Calculated properties

Within rVV10, MgPtSn intermetallic (F$\bar{4}$3m) is found to have a lowest Γ-point phonon frequency excluding acoustic modes (imaginary reported as negative) of 132.3 1/cm.

Within r²SCAN, Bi$_{2}$CN$_{2}$O$_{2}$ (P$\bar{3}$m1) is found to have a lowest Γ-point phonon frequency excluding acoustic modes (imaginary reported as negative) of 62.14 1/cm.

Within EAM (force field), Ti$_{2}$MoNi intermetallic (P4/mmm) is found to have a lowest Γ-point phonon frequency excluding acoustic modes (imaginary reported as negative) of 151.4 1/cm.

Ca$_{2}$MgAg$_{4}$In$_{3}$ intermetallic (P$\bar{4}$m2) was studied in HSE06, where its lowest Γ-point phonon frequency excluding acoustic modes (imaginary reported as negative) equals 40.04 1/cm.